{"compound": "Si(111), with one F on each top Si atom", "system": "etch step (*Si)3SiF + H(g) → (*Si)2SiHF + *Si• (H• breaking the Si-Si back bond), 1.15 nm² cell", "method": "HSE06-D3(BJ)//r2SCAN+rVV10", "remark": "not checked against measurements; its electronic state is in doubt", "energy of reaction, separated reactants to product [eV]": -0.83}
{"compound": "SiCl₂N(C(CH₃)(NCH₃))(CH₃)* + Cl* formation from SiCl₃N(C(CH₃)(NCH₃))(CH₃)* on (110)-oriented, Ru/Si-terminated RuSi in its CsCl-type phase", "method": "r2SCAN+rVV10//rev-vdW-DF2", "remark": "not checked against measurements; an adsorbed state has a lower form, perhaps behind a barrier; a lower, chelated state may have been missed", "ΔEr (each adsorbed species calculated separately) [eV]": -1.22}